Simulation summary

When the reaction O-H* + O-SiHMe(OEt)* → (O)2SiHMe* + EtOH (later ligand exchange; following O-H* + SiHMe(OEt)2 → O-SiHMe(OEt)* + EtOH; the grafted Si is bonded to one O of the surface) on amorphous SiO2 with 4.1 OH per nm² (1.45 nm² cell) is calculated with HSE06-D3(BJ)//r2SCAN+rVV10 with a ωB97M-V cluster correction (remark: r2SCAN+rVV10 missed its lab check on barriers; one patch of a glass that a learned potential made; the reference surface relaxed to a lower form), the activation barrier is 1.53 eV and the reverse barrier (from the adsorbed products) is 1.11 eV.
We ran HSE06-D3(BJ)//r2SCAN+rVV10 on the etch step (*Si)(*SiH)2Si• + HBr(g) → (*Si)(*SiH)2SiBr + H(g) (the dangling bond taking Br from HBr) on Si(110), with one H on each top Si atom (1.25 nm² cell) (remark: this method missed its lab check on barriers; a lower path may exist; no saddle was found; semilocal DFT tends to lower or remove radicals' barriers) and found that its activation barrier (from the adsorbed state) is 0.49 eV.